r2SCAN+rVV10 run on La6As2P3Te [C2/m, No. 12] finished: EFG tensor eigenvalue Vzz for As = 0.38 ×10²¹ V/m², (Vxx − Vyy)/Vzz at the As site = 0.85, modulus of the arsenic nuclear quadrupole coupling e²Qq/h = 2.88 MHz, maximum arsenic nuclear quadrupole resonance (NQR) frequency = 1.60 MHz, EFG tensor eigenvalue Vzz for Te = -1.26 ×10²¹ V/m², (Vxx − Vyy)/Vzz at the Te site = 0.14
r²SCAN run on Ba2Pt3 [Cmce, No. 64] finished: EFG tensor eigenvalue Vzz for Ba = -8.86 ×10²¹ V/m², (Vxx − Vyy)/Vzz at the Ba site = 0.56, modulus of the barium nuclear quadrupole coupling e²Qq/h = 50.6 MHz, maximum barium nuclear quadrupole resonance (NQR) frequency = 26.6 MHz
r²SCAN run on Nd2Fe2O3Se2 [I4/mmm] finished: B/G = 1.92, longitudinal acoustic velocity = 4.79 km s⁻¹, transverse elastic wave velocity vt = 2.65 km s⁻¹, vm = 2.96 km s⁻¹, Debye temperature TD = 343 K, glass limit of κ_lat = 0.86 W/(m K)
r²SCAN run on ordered Zr0.5Ti0.5Al [P4/mmm, No. 123] finished: unscreened free-electron (Drude) plasma energy = 3.77 eV, ħω of the lowest plasmon = 16.20 eV, αs (opaque sample) = 43 %, visible light transmittance of a 10 nm film = 27 %, ⟨ε2^inter⟩ (800–2500 nm) = 38
r2SCAN+rVV10 run on C16H10BrF3N2O [P-1, No. 2] finished: EFG tensor eigenvalue Vzz for O = -17.5 ×10²¹ V/m², (Vxx − Vyy)/Vzz at the O site = 0.22, modulus of the oxygen nuclear quadrupole coupling e²Qq/h = 10.8 MHz, maximum oxygen nuclear quadrupole resonance (NQR) frequency = 3.21 MHz, EFG tensor eigenvalue Vzz for Br = 73.5 ×10²¹ V/m², (Vxx − Vyy)/Vzz at the Br site = 0.12
r²SCAN run on Fe4B3 [C2/c] finished: stiffness coefficient c46 = 13.4 GPa
r2SCAN+U run on SrMg14MnO16 [Pmmm, No. 47] finished: Mg–O nearest-neighbor distance = 1.96 Å, Mn–O nearest-neighbor distance = 2.01 Å, Sr–O nearest-neighbor distance = 2.18 Å
HSE06 run on C10H8ClN3O4 [P-1, No. 2] finished: computed bandgap energy = 2.6 eV
HSE06 run on TlBiCr2O8 [P-3, No. 147] finished: computed minimum direct energy gap = 3.26 eV, computed band gap in the presence of spin-orbit coupling = 2.89 eV, computed spin-orbit-corrected direct band-gap energy = 3.10 eV
r²SCAN run on Rh3InPbS2 [R-3m, No. 166] finished: stiffness coefficient c11 = 194 GPa, stiffness coefficient c12 = 78.2 GPa, stiffness coefficient c13 = 64.0 GPa, stiffness coefficient c33 = 151 GPa, stiffness coefficient c44 = 50.1 GPa, stiffness coefficient c14 = -5.3 GPa
r2SCAN+rVV10 run on SrAcAgTe3 [P21/m] finished: EFG tensor eigenvalue Vzz for Ag = 2.44 ×10²¹ V/m², (Vxx − Vyy)/Vzz at the Ag site = 0.07, EFG tensor eigenvalue Vzz for Sr = -2.11 ×10²¹ V/m², (Vxx − Vyy)/Vzz at the Sr site = 0.49, modulus of the strontium nuclear quadrupole coupling e²Qq/h = 15.6 MHz, maximum strontium nuclear quadrupole resonance (NQR) frequency = 2.54 MHz
r2SCAN+rVV10 run on Rb2SnI3Br [Immm] finished: electron effective mass = 0.15 mₑ
r²SCAN run on LaIr [P63/mmc, No. 194] finished: ⟨ε2^inter⟩ (800–2500 nm) = 28
r²SCAN run on ZrAgZnSn [Pmmm, No. 47] finished: V/N = 19 Å³ per atom
r2SCAN+rVV10 run on LiTlZnBr4 [P21/m] finished: occupation n_6s per Tl atom = 2.0, occupied Tl 6s band center relative to the valence band maximum = -3.39 eV, occupation n_6p per Tl atom = 0.8, occupation n_3d per Zn atom = 10, occupied Zn 3d band center relative to the valence band maximum = -5.62 eV, occupation n_4p per Br atom = 5.6
r2SCAN+U run on K2FeP2O7 [P-421m] finished: EFG tensor eigenvalue Vzz for K = 1.29 ×10²¹ V/m², (Vxx − Vyy)/Vzz at the K site = 0.47, modulus of the potassium nuclear quadrupole coupling e²Qq/h = 1.88 MHz, maximum potassium nuclear quadrupole resonance (NQR) frequency = 0.972 MHz, EFG tensor eigenvalue Vzz for Fe = -12.3 ×10²¹ V/m², (Vxx − Vyy)/Vzz at the Fe site = 0.00
r2SCAN+U run on PbNi(SeO3)2 [Cmc21] finished: paramagnetic Curie–Weiss temperature = -14 K
r2SCAN+rVV10 run on Ba2NiP2 [C2/m, No. 12] finished: average atomic basin volume of barium from Bader analysis = 26.7 Å3, average atomic basin volume of nickel from Bader analysis = 16.5 Å3, average atomic basin volume of phosphorus from Bader analysis = 27.3 Å3
r²SCAN run on SrSnSe2 [P21/c, No. 14] finished: r2SCAN gap without SOC = 1.31 eV
r²SCAN run on Sr2AgSi3 [Fddd, No. 70] finished: ħω_p = 1.15 eV, root-mean-square Fermi velocity = 2.57 ×10⁵ m/s, figure of merit ρ0λ = 102 ×10⁻¹⁶ Ω m², lowest free-carrier plasma energy = 0.78 eV, largest intraband plasma frequency = 1.32 eV, ρ0λ along the best axis = 79.6 ×10⁻¹⁶ Ω m²
r2SCAN+rVV10 run on Pb5Sn3Br16 [Cm, No. 8] finished: occupation n_4p per Br atom = 5.4, occupied Br 4p band center relative to the valence band maximum = -2.15 eV
r²SCAN run on Mn2Ni9In [P4/mmm, No. 123] finished: net magnetization = 1.00 T, spin polarization ratio at the Fermi level = -29 %
r2SCAN shifted to the HSE06 gap run on Hf2ON2 [I4/mmm, No. 139] finished: optical absorption edge at 1 μm⁻¹ (direct transitions only) = 3.37 eV, computed optical absorption onset relative to Eg = 0.34 eV, optical absorption edge at 10 μm⁻¹ (direct transitions only) = 3.67 eV, coefficient of direct absorption for 589 nm light = 0.00 per μm, maximum theoretical PV efficiency for a 0.5-micrometer-thick absorber (direct absorption only) = 1.6 %
r2SCAN+rVV10 run on FrCeSe2 [R-3m, No. 166] finished: EFG tensor eigenvalue Vzz for Fr = -32.6 ×10²¹ V/m², (Vxx − Vyy)/Vzz at the Fr site = 0.00, EFG tensor eigenvalue Vzz for Se = 0.51 ×10²¹ V/m², (Vxx − Vyy)/Vzz at the Se site = 0.03